We ran r2SCAN on rhombohedral Pd₃Zn₄ (R3̄m, No. 166) and found that its magnetic moment is 0.00 μB/atom. We ran HSE06 on monoclinic LaBiO₃ (P2₁/m, No. 11) and found that its magnetic moment is 0.00 μB/atom. When Cd2VTcO6 (P21/c) is calculated with r2SCAN+U, the magnetic moment is 0.00 μB/atom. When Th2OCl (P-3m1) is calculated with r2SCAN+rVV10 (remark: the magnetic order is undecided), the magnetic moment is 0.10 μB/atom.